HSE12s predicts that a Hf dopant on a Sc site (14-fold site) in Ru4VSc3 [P4/mmm, tetragonal] (on 1 of 12 sublattice sites) has a density of states N(E) averaged over approximately E_F ± 0.4 eV of 0.322 states/eV per atom. r²SCAN predicts that Ga4MgBa [P6/mmm, hexagonal] has a density of states N(E) averaged over approximately E_F ± 0.4 eV of 0.439 states/eV per atom. GGA-PBEsol predicts that NiTa5ZrGe2 [Amm2, orthorhombic] has a density of states N(E) averaged over approximately E_F ± 0.4 eV of 0.494 states/eV per atom and a mixing energy relative to Zr6NiGe2 and Ta6NiGe2 in the P-62m structure of 35.88 meV per atom. r2SCAN+D3(BJ) predicts that TaZrHfTiSe8 [Cm, monoclinic] has a density of states N(E) averaged over approximately E_F ± 0.4 eV of 0.342 states/eV per atom and a mixing energy relative to TiHf2TaSe8 and TiZr2TaSe8 in the C2/m structure of -0.249 meV per atom. r2SCAN+SOC predicts that a neutral vacant Ga site in GaInSc6 [P4/mmm, tetragonal] (cell size N_atoms = 32) (remark: doubtful: the average over energy may be far from the value at the Fermi level itself, and can even change the other way) has a density of states N(E) averaged over approximately E_F ± 0.4 eV of 1.414 states/eV per atom. GGA-PBEsol predicts that 6R-TaS2 [R3m, rhombohedral] has a density of states N(E) averaged over approximately E_F ± 0.4 eV of 0.514 states/eV per atom. SG4 predicts that La2Mg6Si3 [P31m, trigonal] has a density of states N(E) averaged over approximately E_F ± 0.4 eV of 0.240 states/eV per atom. r2SCAN+D3(BJ)-ATM+SOC gives a Hf dopant on a Sc site in Ag2ScSb [P4/mmm, tetragonal] (on 1 of 8 sublattice sites) a density of states N(E) averaged over approximately E_F ± 0.4 eV of 0.290 states/eV per atom. optB88-vdW predicts that a neutral C interstitial in MgAu6Zn5 [C2/m] (24-atom cell) has a density of states N(E) averaged over approximately E_F ± 0.4 eV of 0.272 states/eV per atom. GGA-PBEsol predicts that a Co dopant on a Rh site in Heusler SnNiRh2 (on 1 of 16 sublattice sites) has a density of states N(E) averaged over approximately E_F ± 0.4 eV of 1.220 states/eV per atom, a total magnetization of the cell of 8.032 μ_B and a max. atomic spin moment m_s of 1.351 μ_B. r²SCAN predicts that ZrTi2N3 [P-3m1] has a density of states N(E) averaged over approximately E_F ± 0.4 eV of 0.383 states/eV per atom. r²SCAN predicts that a Zr dopant on a Nb site in VNbGe2Sb2 [P4mm, tetragonal] (on 1 of 4 sublattice sites) has a density of states N(E) averaged over approximately E_F ± 0.4 eV of 0.314 states/eV per atom. LDA gives a Hf dopant on a Nb site (4-fold site) in Nb5Si3 [Fmmm, orthorhombic] (on 1 of 20 sublattice sites) a density of states N(E) averaged over approximately E_F ± 0.4 eV of 0.402 states/eV per atom. GGA-PBEsol gives a Pd dopant on a Pt site in Cu3NiPt2 [C2/m, monoclinic] (on 1 of 12 sublattice sites) a density of states N(E) averaged over approximately E_F ± 0.4 eV of 0.719 states/eV per atom. HSE predicts that a neutral Pd vacancy in Zr4PdAg [P4/mmm] (24-atom cell) has a density of states N(E) averaged over approximately E_F ± 0.4 eV of 0.532 states/eV per atom. HSE gives a Na dopant on a Ta site in L12 Rh3Ta [Pm-3m, cubic] (on 1 of 8 sublattice sites) a density of states N(E) averaged over approximately E_F ± 0.4 eV of 0.416 states/eV per atom.